Simulation summary

* α-quartz silica (P3₂21), nearest-neighbor C_O–Ge_Si pair, charge 0, spin 1, about C1 symmetry, nucleus: Ge with 3 O at 1.73 to 1.74 Å and 1 C at 1.85 Å, part of the defect, 1.85 Å from the atom with the most spin: HSE06 hybrid DFT nuclear quadrupole coupling constant C_Q of ⁷³Ge 38.6 MHz, EFG asymmetry (V_xx − V_yy)/V_zz 0.23, Voronoi spin population of the atom 0.037 electrons, atomic s spin population ρ_s (PAW sphere) -0.008 electrons, p-projected spin magnetization within the atom's PAW sphere -0.005 electrons, atomic d spin population ρ_d (PAW sphere) 0.022 electrons